Crystal	Symmetry	Case	Theory	Remark	Result
the gas-phase reaction Al(CH3CH(CH2)CH3)2Br → Al(CH3CH(CH2)CH3)(CH3)Br + CH3CHCH2	-	-	r²SCAN-D4//PBE0-D3(BJ)	not checked against measurements	Δ_rH(298 K) 79.2 kJ mol⁻¹
gaseous NbBr	-	name: niobium monobromide	binary-encounter-Bethe (BEB) theory on Hartree-Fock orbitals with an ωB97M-V threshold	not checked against measurements; Hartree-Fock's electronic state may differ from DFT's	total cross section for ionization by electron impact at 50 eV 10.2 Å²; total cross section for ionization by electron impact at 70 eV 10.1 Å²; total cross section for ionization by electron impact at 100 eV 9.38 Å²; total cross section for ionization by electron impact at 200 eV 7.03 Å²; total cross section for ionization by electron impact at 500 eV 3.97 Å²; total cross section for ionization by electron impact at 1000 eV 2.37 Å²
rhombohedral lanthanum aluminate	-	defect pair of an O vacancy and H in an interstitial position, charge +1, C2 symmetry, local vibrational mode: the 3rd highest of 3	r2SCAN	the H fills the vacancy	harmonic frequency 961 1/cm; harmonic frequency calculated in the 80-atom host supercell with one k-point 963 1/cm
interstitial N at the coincidence interface of IrAl(110) with Ta-terminated WC-type TaN(0001)	-	energetically preferred site, 1.14 nm² of interface per solute atom, 9:16 surface cells matched at 5.9°, mismatch strain of -0.4% and -4.2% taken up by TaN	r2SCAN	an idealized interface, with no sites tried inside the TaN	solute-to-nearest-Al distance for the N solute 1.87 Å; solute-to-nearest-Ta distance for the N solute 2.03 Å; solute-to-nearest-Ir distance for the N solute 2.09 Å; N solute charge from Bader analysis -1.80 e; nitrogen solute atomic volume from Voronoi analysis 9.3 Å^3
the gas-phase dissociation n-C3F7⁻ → C2F5 + CF2⁻	-	parent molecule: heptafluoropropyl radical	ωB97M-V//ωB97X-D3(BJ)	not checked against measurements	dissociation energy (T = 0 K) 4.11 eV
C6* (chain) → CCCCC* + C* on Ru(101̄5)	-	chain-C6: a chain of bare carbon atoms	rev-vdW-DF2	-	breaking C–C bond length in the transition state 2.08 Å; imaginary frequency of the transition state (magnitude, rigid slab) 481 1/cm; net charge on the adsorbate at the saddle point (Bader partitioning) -2.13 e; ZPE difference between transition state and initial state -0.07 eV
2H-WS2	P63/mmc	B on W's site	HSE06	not checked against measurements	zero-phonon transition energy for electron capture by the q = 0 defect 1.25 eV; reorganization energy for electron capture by the q = 0 defect 0.06 eV; emission peak energy for radiative electron capture in charge state 0 1.19 eV; PL FWHM (300 K, electron capture, initial charge 0) 0.13 eV
gas-phase dissociative electron attachment e⁻ + 4-CF3C6H4NH2 → C7H6F2N⁻ (SMILES Nc1ccc([C](F)F)cc1) + F	-	parent molecule: 4-(trifluoromethyl)aniline	B2GP-PLYP-D3(BJ)//ωB97X-D3(BJ)	not checked against measurements	minimum energy thermochemically required for the reaction at 0 K 4.26 eV
gas-phase dissociative ionization e⁻ + Pt(MeCp)Me3 → PtMe3⁺ + MeCp + 2 e⁻	-	-	B2GP-PLYP-D3(BJ)//ωB97X-D3(BJ)	not checked against measurements	minimum energy thermochemically required for the reaction at 0 K 9.92 eV
Ti(CH₃C(CH₂)CH₃)Cl₃ adsorbed on the Al-terminated Al₃Ti(110) surface	-	-	rev-vdW-DF2	this method missed its lab check	formation energy relative to Ti(s), CH₄(g), HCl(g) and H₂(g) -2.73 eV
δ-Ni₂Si(100) slab in which one Si atom 3.5 Å below the Ni-terminated surface is replaced by Sb	-	axis convention b < a < c	rev-vdW-DF2	this method missed its lab check on pure metals; the clean slab may be magnetic	substitutional impurity formation energy (μ_Sb set by gaseous SbH₃ minus 3/2 H₂, μ_Si by bulk solid Si) 0.34 eV
fluorinated beta-Ga₂O₃(010), 11.6 F/nm²	-	reaction Ga(CH3)3* → Ga vacancy + Ga(CH3)3(g) at a top Ga atom (originally bonded to 3 F and 2 O), lateral cell area of 1.37 nm²	rev-vdW-DF2//r²SCAN+rVV10	not checked against measurements; a state may be metastable; the surface is metastable, as it has a lower form	energy required for desorption of the etch product 2.34 eV
gaseous BCl2(OEt)	-	name: dichloro(ethoxy)borane	ωB97M-V//ωB97X-D3(BJ)	-	cation relaxation energy (E_relaxed − E_neutral geometry) -0.60 eV
beta-silicon nitride	P6₃/m, #176	Nb atom occupying a Si lattice site	r2SCAN	this charge state isn't settled	distance between Nb and its nearest neighbor N in the +1 charge state 1.91 Å; Nb dopant offset from the lattice site at q = +1 0.13 Å; distance between Nb and its nearest neighbor N in the 0 charge state 1.94 Å; Nb dopant offset from the lattice site at q = 0 0.25 Å; distance between Nb and its nearest neighbor N in the -1 charge state 1.98 Å; Nb dopant offset from the lattice site at q = -1 0.36 Å
self-trapped holes (a peroxide at charge +2) in amorphous In-Ga-Zn oxide (In:Ga:Zn = 2:3:1)	-	on atoms within a few Å of an O site at the top of the valence band, originally bonded to Zn at 1.92 Å, Zn at 1.94 Å, In at 2.02 Å	r2SCAN	a learned potential made the glass; not checked against measurements, and a related check on crystals missed; a single hole may be bound too weakly; one site in one model	trap depth E_c − E_t (2+/+) 1.70 eV; trap level E_t − E_v (2+/+) 0.00 eV
the aqueous reaction CH3C(O)OOH + SiH(OH)(NH2)(SiH3) → CH3COOH + Si(OH)2(NH2)(SiH3)	-	undissociated molecules at 1 mol/L in pure water, no explicit solvent	ωB97M-V/C-PCM//B3LYP-D4	checked against only a few measurements	change in Gibbs energy on reaction at 25 °C -442.8 kJ mol⁻¹